Formula & Space group & Case & Method & Remark & Result \\
\hline
uncovered (0001) face of ruthenium & - & C atom (bonded to 3 H and C) of intact adsorbed Si(nPr)Cl3, coverage 0.99 per nm² & RPBE ΔSCF on r²SCAN+rVV10 geometries & not checked against measurements; at best metastable, as a reacted form is lower & core-level C 1s binding-energy shift (relative to C bonded to 3 H and C in gaseous Si(nPr)Cl3, after adding the adsorbate-free surface's work function) -1.32 eV \\
gas-phase ion-pair formation e⁻ + Pt(MeCp)Me3 → PtMe3⁺ + MeCp⁻ + e⁻ & - & - & ωB97M-V//ωB97X-D3(BJ) & not checked against measurements & thermochemical threshold energy at 0 K 8.24 eV \\
α-cristobalite SiO2(101) with 4.9 single silanols per nm² & - & loss peak (mostly the O-H stretch of OH bonded to Hf; the higher in wavenumber of 2 such) in the infrared difference spectrum (after less before, reacting groups only, field normal to the surface, 20 cm-1 line width) of the step Hf-O-H* + SiH3(NiPr2) → Hf-O-SiH3* + HNiPr2 (earlier: HfCl4 binds at O-H and loses Cl as HCl, then H2O replaces the grafted group's Cl with OH, releasing HCl (three times)), 1.6 nm² cell & r²SCAN+rVV10 & not checked against measurements; the product may have lower forms & infrared intensity lost (per cell, as that of one line of the same height) 100 km/mol \\
hydrogen-terminated Ge(001)-2×1 surface & - & reaction SiH2Cl2(g) + H* → SiH2Cl* + HCl(g) (exchange with a surface group; the two bonds swap partners) at a surface Ge atom, 2.56 nm² cell & ωB97M-V//r²SCAN+rVV10 & not checked against measurements & adsorption energy before reaction (negative if bound) -0.37 eV; reaction energy (from the separated reactants to the separated products) 0.51 eV; reaction energy (from the separated reactants to the adsorbed products, before desorption) 0.24 eV; desorption energy of the gaseous product 0.27 eV \\
Si$_{0.5}$Ge$_{0.5}$(100)-(2×1) with one F per dimer atom & - & etch step (*Si)2GeF2 + HF(g) → (*Si)GeF3 + *SiH (HF breaking the Ge-Si back bond; once the site has reacted with 1 F2), at a site where one Ge atom starts bonded to F at 1.72, F at 1.77, Si at 2.39, Si at 2.40 Å, 1.22 nm² cell & transition-state theory on HSE06-D3(BJ)//r²SCAN+rVV10 & r2SCAN+rVV10 missed its lab check on barriers; one random arrangement of the alloy & log10 of the rate of crossing the barrier in s⁻¹ (from the gas at 1 Torr, per free site, 25 °C) -23.4; log10 of the rate of crossing the barrier in s⁻¹ (from the gas at 1 Torr, per free site, 250 °C) -12.1; log10 of the rate of crossing the barrier in s⁻¹ (from the gas at 1 Torr, per free site, 600 °C) -6.0; log10 of the rate constant of crossing the barrier in s⁻¹ (from the adsorbed state, 25 °C) -19.8; log10 of the rate constant of crossing the barrier in s⁻¹ (from the adsorbed state, 250 °C) -5.9; log10 of the rate constant of crossing the barrier in s⁻¹ (from the adsorbed state, 600 °C) 1.6 \\
bare W(110) & - & reaction W(CO)6 → W(CO)5* + CO*, 1.13 nm² cell & r²SCAN+rVV10 & this method missed its lab check on barriers; a lower path may exist; other bonds change too; the adsorbed molecule has a nearly broken bond & activation barrier (from the adsorbed state) 0.11 eV \\
wurtzite ZnO & P63mc & H on O's site, charge +1, no free-carrier scattering, 1e20 defects/cm³, averaged over directions & HSE06 (partly with r²SCAN force constants) + T-matrix and Boltzmann transport & the same calculation in r2SCAN missed its lab check on dopants that give free carriers; the defect's scattering is probably a little low; rough, as an atom is too loosely held to be harmonic & lattice thermal conductivity at 200 K 39.8 W/(m K); lattice thermal conductivity at 400 K 22.6 W/(m K); lattice thermal conductivity at 600 K 15.5 W/(m K) \\
interstitial oxygen in low-density amorphous InGaZnO$_4$ (5.53 g/cm³) & - & at a site where it rests at charge 0 as a peroxide ion, with O bonded to Zn at 2.00 Å, In at 2.12 Å, Zn at 2.35 Å, In at 2.64 Å, and O bonded to In at 2.09 Å & HSE06 (relaxed in HSE06) & a learned potential made the glass; not checked against measurements, and a related check on crystals missed; the RPA puts such levels lower in energy; one site in one model & transition level below conduction band (0/-2) 1.54 eV \\
InP (001) (clean, 2x4 mixed-dimer reconstruction) & - & reaction H2O(g) → OH* + H* (dissociative adsorption; OH goes to the In atom and H to the P atom) at the two atoms of one dimer (bare In and bare P), 2.77 nm² cell & transition-state theory on ωB97M-V//r²SCAN+rVV10 & r2SCAN+rVV10 missed its lab check on barriers & log10 of the rate of crossing the barrier in s⁻¹ (from the gas at 1 Torr, per free site, 400 °C) -0.3; log10 of the rate of crossing the barrier in s⁻¹ (from the gas at 1 Torr, per free site, 550 °C) 0.3; log10 of the rate of crossing the barrier in s⁻¹ (from the gas at 1 Torr, per free site, 700 °C) 0.7; log10 of the rate constant of crossing the barrier in s⁻¹ (from the adsorbed state, 400 °C) 5.5; log10 of the rate constant of crossing the barrier in s⁻¹ (from the adsorbed state, 550 °C) 6.7; log10 of the rate constant of crossing the barrier in s⁻¹ (from the adsorbed state, 700 °C) 7.6 \\
CH$_2$CHCHC adsorbed on the N/Ti-terminated TiN(100) surface & - & - & rev-vdW-DF2 & - & shortest bond from adsorbate C to surface N 1.40 Å; shortest bond from adsorbate C to surface Ti 2.06 Å; longest C-C bond length within the adsorbate 1.43 Å; longest C-H bond length within the adsorbate 1.10 Å \\
amorphous InGaZnO_x (In/Ga/Zn molar ratio 1/3/2) & - & Ga atom (bonded to 4 O; 3.67 Å from the defect) at an O vacancy (charge 0; the missing O was bonded to 3 Ga; nearest metals Ga at 1.4 Å, Ga at 1.6 Å, Ga at 3.3 Å, Zn at 3.3 Å and Zn at 3.3 Å) & r2SCAN & not checked against measurements; a learned potential made the glass; with the core hole its sign may differ & initial-state Ga 1s binding-energy shift (relative to its element's mean in the defect-free film) -0.33 eV; initial-state Ga 1s binding-energy shift (relative to the same atom without the defect) 0.02 eV \\
gas-phase EI fragmentation WOCl$_3$ + e⁻ → [WCl$_3$]⁺ + O + 2e⁻ & - & - & B2GP-PLYP-D3(BJ)//ωB97X-D3(BJ) & not checked against measurements; a ground state's spin is unsure & thermochemical threshold energy at 0 K 15.41 eV \\
an NbOI2-type monolayer of NbOBr2 & - & at +4% strain along the halogen-bridged axis with the other axis held, uniform polarization reversal at fixed lattice & PBEsol & not checked against measurements & switching barrier 8.77 meV per 8-atom cell \\
monoclinic HfO2 & P21/c & W on Hf's site, net spin 2 μB at charge 0 and 3 μB at charge -1 & HSE06 & - & mass-weighted displacement ΔQ between the charge states (0/-1) 3.74 amu^½ Å; largest displacement of an atom between the charge states (0/-1) 0.33 Å \\
SrTiO$_3$ perovskite & - & (001) film at -1% biaxial strain, space group I4cm & r²SCAN+rVV10 & not checked against measurements & strain energy relative to the stress-free cell 8.1 meV per formula unit; mean in-plane stress (positive if tensile) -2.7 GPa \\
two-atom system of uncharged K and Sb in free space & - & lowest electronic state found, head-on collision, by centre-of-mass energy & scalar-relativistic PBE0 & not checked against measurements & distance of closest approach (at 1000 eV) 0.601 Å; distance of closest approach (at 3000 eV) 0.407 Å \\
amorphous InGaZnO_x (In/Ga/Zn molar ratio 2/1/3) & - & In atom (neighbours O at 2.05, 2.13, 2.20 and 2.20 Å; nearest metal Zn at 3.18 Å; 3.45 Å from the defect) with the most spin in its sphere at an O vacancy holding one H (charge 0; as H on metal; the missing O was bonded to 2 In and 1 Zn; nearest metals Zn at 1.8 Å, In at 2.1 Å, In at 2.3 Å, In at 3.4 Å and Zn at 3.4 Å) & r2SCAN & a learned potential made the glass; it may ionize in a larger cell; this form is never the stable one in HSE06 & net s spin on the atom (in its PAW sphere) 0.054 electrons; net p spin on the atom (in its PAW sphere) 0.051 electrons; net d spin on the atom (in its PAW sphere) 0.012 electrons \\
clean (111) facet of Cu & - & bis(ethylcyclopentadienyl)ruthenium adsorbed on a full inhibitor layer of 1,3-dimethylimidazol-2-ylidene (bound by IMe → C5H7N2* + ½ H2; 3.4 per nm²), less one molecule per cell,, 1.48 nm² cell & transition-state theory on r²SCAN+rVV10 & not checked against measurements; with estimated vibrations & Arrhenius activation energy of molecular desorption (250 °C) 0.77 eV; log10 of the prefactor of molecular desorption in s⁻¹ (250 °C) 18.2; log10 of the rate constant of molecular desorption in s⁻¹ (150 °C) 9.1; log10 of the rate constant of molecular desorption in s⁻¹ (250 °C) 10.9; log10 of the rate constant of molecular desorption in s⁻¹ (350 °C) 12.0 \\
7 atomic planes of N-terminated cubic (rock-salt) TiN(111) sandwiched between two fcc Al(111) electrodes & - & listed from the bottom up, strained by up to 3.7%, close-packed rows parallel, the two leads aligned & r2SCAN & an idealized interface & interlayer spacing (between the TiN and the upper Al) 1.05 Å; shortest N-Al distance (between the TiN and the upper Al) 1.97 Å; shortest Ti-Al distance (between the TiN and the upper Al) 2.97 Å \\
monolayer h-BN & - & reaction HfCl4 → HfCl3* + Cl* (dissociative adsorption), 1.35 nm² cell & RPBE//r²SCAN+rVV10 & r2SCAN+rVV10 missed its lab check on barriers; the saddle may be that of another motion & activation barrier (from the adsorbed state) 3.26 eV; transition-state energy (relative to the separated reactants) 3.52 eV; reverse barrier 0.19 eV; overall barrier (largest rise from any state to a later one) 3.52 eV \\
La-doped tetragonal (P42/nmc) Hf$_{0.5}$Zr$_{0.5}$O$_2$ with La on 6.25% of cation sites and compensating vacancies on 1.56% of O sites & - & clamped to the polar phase's (111) plane at 0% biaxial strain, in its own lowest orientation, one quasi-random Hf15Zr15La2O63 cell & r²SCAN+rVV10 & the tetragonal cell is distorted, and is tetragonal only on average & mean Born effective charge of La 4.27 e; mean Born effective charge of Hf 5.25 e; mean Born effective charge of Zr 5.36 e; mean Born effective charge of O -2.66 e \\
Ru adatom on bare GaAs(110) & - & including any reaction with the surface & r²SCAN+rVV10 & this method missed its lab check; it reacts with the surface, and a lower structure may well be missing & binding energy against the free atom (positive if bound) 4.19 eV \\
uncovered W(110) compared with OH/NH-terminated β-Si$_3$N$_4$(0001) (6.0 and 6.0 per nm² respectively) & - & initial uptake of tetrakis(dimethylamido)hafnium after the inhibitor acetic acid (100 Pa; a full layer wherever it stays), precursor at 10 Pa & transition-state theory on optB88-vdW//r²SCAN+rVV10 (no better than guessing on published processes) & r2SCAN+rVV10 missed its lab check on sticking probabilities; first steps on ideal surfaces, not a film's selectivity; the slab has a lower form; this approach missed its lab check on selectivity; uptake on W(110) is rough & log10 of the uptake rate on W(110) over that on hydroxylated Si3N4 (150 °C) -34.4; log10 of the uptake rate on W(110) over that on hydroxylated Si3N4 (250 °C) -29.9; log10 of the uptake rate on W(110) over that on hydroxylated Si3N4 (350 °C) -26.8 \\
fluorinated β-Ga2O3(010), with 11.6 F per nm² & - & ligand transfer F* + TiCl4 → Cl* + TiFCl3, which hands Cl to a top Ga atom (originally bonded to 3 F and 2 O; already with 1 Cl in place of as many F), 1.37 nm² cell & rev-vdW-DF2//r²SCAN+rVV10 & not checked against measurements; the surface is metastable, as it has a lower form & adsorption energy before reaction (negative if bound) -0.97 eV; reaction energy (from the separated reactants to the adsorbed products, before desorption) -0.91 eV \\